{"formula": "Lu5Sn3O", "sg": "Fmmm", "case": "neutral Lu vacancy (site 1 of 3), 36-atom cell", "xc": "DFT (r2SCAN)", "density of states within about 0.4 eV of the Fermi energy [states/eV per atom]": 0.424}
{"formula": "MgSc4Ir2Cu", "sg": "R-3m", "case": "neutral Cu vacancy, 32-atom cell", "xc": "hybrid DFT (HSE06)", "density of states within about 0.4 eV of the Fermi energy [states/eV per atom]": 0.548}
{"formula": "BaO₈Ta₅", "sg": "No. 83", "xc": "optB86b-vdW", "density of states within about 0.4 eV of the Fermi energy [states/eV per atom]": 0.163}
{"formula": "Ge₃MoSi₃W₂", "sg": "No. 8", "xc": "r2SCAN+rVV10", "density of states within about 0.4 eV of the Fermi energy [states/eV per atom]": 0.144}
{"formula": "Ag₄HfSc", "sg": "No. 123", "case": "neutral antisite Ag on the Sc sublattice (Ag(Sc)), 24-atom cell", "xc": "DFT (PBEsol)", "density of states within about 0.4 eV of the Fermi energy [states/eV per atom]": 0.496}
{"formula": "MnSe₄Yb₂", "sg": "No. 141", "xc": "MS-B86bl", "remark": "4f moments left out", "density of states within about 0.4 eV of the Fermi energy [states/eV per atom]": 0.011, "maximum site-projected spin moment [μ_B]": 4.304}
{"formula": "LaNiP₂V", "sg": "No. 119", "xc": "HSEsol", "density of states within about 0.4 eV of the Fermi energy [states/eV per atom]": 0.218, "spin polarisation near the Fermi level [%]": 60.67, "maximum site-projected spin moment [μ_B]": 1.707}
{"formula": "GeHf₂", "sg": "No. 140", "case": "Cd-on-Ge substitution (Cd(Ge)), 1 in 8", "xc": "hybrid DFT (HSE06)", "density of states within about 0.4 eV of the Fermi energy [states/eV per atom]": 0.402}
{"formula": "CSTi₃", "sg": "No. 63", "case": "neutral vacant C site (Va(C)), 30-atom cell", "xc": "r2SCAN+D3(BJ)-ATM", "density of states within about 0.4 eV of the Fermi energy [states/eV per atom]": 0.478}
{"formula": "Sc₅Se₄Sn", "sg": "No. 87", "xc": "DFT (PBEsol)", "density of states within about 0.4 eV of the Fermi energy [states/eV per atom]": 0.506}
{"formula": "ReCr5", "sg": "P-1", "xc": "SCAN+rVV10", "density of states within about 0.4 eV of the Fermi energy [states/eV per atom]": 0.839}
{"formula": "ScV4Al8", "sg": "I4/mmm", "xc": "r2SCAN+SOC", "density of states within about 0.4 eV of the Fermi energy [states/eV per atom]": 0.604}
{"formula": "S₆Sn₃Te₂Ti", "sg": "No. 156", "case": "neutral Te self-interstitial (Teᵢ), 36-atom cell", "xc": "DFT (r2SCAN)", "remark": "doubtful: the cells may differ in a second way, such as a distortion that only some of them made, so their differences needn't come from the stated change", "density of states within about 0.4 eV of the Fermi energy [states/eV per atom]": 0.355}
{"formula": "CeNiSb₂", "sg": "No. 129", "case": "neutral vacant Ni site (Va(Ni)), 32-atom cell", "xc": "AM05", "density of states within about 0.4 eV of the Fermi energy [states/eV per atom]": 2.710}
{"formula": "AlGa₃La", "sg": "No. 107", "xc": "HSE12s", "density of states within about 0.4 eV of the Fermi energy [states/eV per atom]": 0.331}
{"formula": "Ag₂HgPd₄Ta₂", "sg": "No. 8", "xc": "vdW-DF", "density of states within about 0.4 eV of the Fermi energy [states/eV per atom]": 0.505}
{"formula": "Mo₂SSe₇Ta₂", "sg": "No. 6", "xc": "rVV10", "density of states within about 0.4 eV of the Fermi energy [states/eV per atom]": 0.570}
{"formula": "AlAu₄Ga₃La₂", "sg": "No. 21", "case": "Pd-on-Au substitution (Pd(Au)) (site 2 of 3), 1 in 12", "xc": "DFT (r2SCAN)", "density of states within about 0.4 eV of the Fermi energy [states/eV per atom]": 0.484}
{"formula": "CN₄VZr₄", "sg": "No. 1", "case": "neutral vacant Zr site (Va(Zr)) (site 1 of 4), 30-atom cell", "xc": "r2SCAN+D3(BJ)-ATM+SOC", "density of states within about 0.4 eV of the Fermi energy [states/eV per atom]": 0.326}
{"formula": "InSb₃SeTe₅", "sg": "No. 160", "case": "neutral vacant Te site (Va(Te)) (site 4 of 5), 40-atom cell", "xc": "r2SCAN+D3(BJ)", "density of states within about 0.4 eV of the Fermi energy [states/eV per atom]": 0.193}
{"formula": "Co₃FeNi₃Pt", "sg": "No. 166", "case": "Al-on-Fe substitution (Al(Fe)), 1 in 4", "xc": "DFT (r2SCAN)", "density of states within about 0.4 eV of the Fermi energy [states/eV per atom]": 0.858, "spin polarisation near the Fermi level [%]": -68.61, "total spin moment m_s of the cell [μ_B]": 40.35, "maximum site-projected spin moment [μ_B]": 3.125}
{"formula": "Ca₂Pt₃RuSi₄", "sg": "No. 115", "xc": "hybrid DFT (HSE06)", "density of states within about 0.4 eV of the Fermi energy [states/eV per atom]": 0.299}
{"formula": "AsN₂U₂", "sg": "No. 164", "case": "neutral vacant N site (Va(N)), 30-atom cell", "xc": "DFT (PBEsol)", "density of states within about 0.4 eV of the Fermi energy [states/eV per atom]": 1.833, "spin polarisation near the Fermi level [%]": 57.94, "total spin moment m_s of the cell [μ_B]": 18.23, "maximum site-projected spin moment [μ_B]": 1.251}
{"formula": "Pt5AlSn", "sg": "P4/mmm", "case": "neutral Pt interstitial, 28-atom cell", "xc": "SG4", "density of states within about 0.4 eV of the Fermi energy [states/eV per atom]": 0.442}
{"formula": "Rh3Al", "sg": "P4/mbm", "xc": "hybrid DFT (HSE06)", "density of states within about 0.4 eV of the Fermi energy [states/eV per atom]": 0.533}
{"formula": "IrRhW₂", "sg": "No. 139", "xc": "DFT (PBEsol)", "density of states within about 0.4 eV of the Fermi energy [states/eV per atom]": 0.494}
{"formula": "MoNbS₈TaZr", "sg": "No. 25", "xc": "rVV10", "remark": "doubtful: two programs disagree under rVV10", "density of states within about 0.4 eV of the Fermi energy [states/eV per atom]": 0.492}
{"formula": "As₂SbSn", "sg": "No. 160", "xc": "hybrid DFT (HSE06)", "remark": "doubtful: the average over energy may be far from the value at the Fermi level itself, and can even change the other way", "density of states within about 0.4 eV of the Fermi energy [states/eV per atom]": 0.363}
{"formula": "Cu₃Pd₅", "sg": "No. 65", "xc": "DFT (PBEsol)", "density of states within about 0.4 eV of the Fermi energy [states/eV per atom]": 0.928}
{"formula": "Ag₁₆Ca₄GeLa₄Si₁₅", "sg": "No. 107", "xc": "optPBE-vdW", "density of states within about 0.4 eV of the Fermi energy [states/eV per atom]": 0.288}
{"formula": "CoNi5Si6", "sg": "Pmm2", "case": "neutral Si-on-Ni antisite (site 2 of 5), 48-atom cell", "xc": "r2SCAN-L", "density of states within about 0.4 eV of the Fermi energy [states/eV per atom]": 0.329}
{"formula": "CaFeP₂Ru", "sg": "No. 119", "case": "neutral antisite Ru on the P sublattice (Ru(P)), 25-atom cell", "xc": "BLYP", "density of states within about 0.4 eV of the Fermi energy [states/eV per atom]": 0.642, "spin polarisation near the Fermi level [%]": -9.59, "total spin moment m_s of the cell [μ_B]": 2.275, "maximum site-projected spin moment [μ_B]": 1.011}